First-principles data

zinc-blende AlP (F-43m), +1.2% biaxial strain in the (110) plane | GW (G0W0@PBE) | calculated smallest direct gap 3.732 eV; vs measured: unstrained AlP (zincblende, F-43m): smallest direct gap = 3.62 eV (298 K)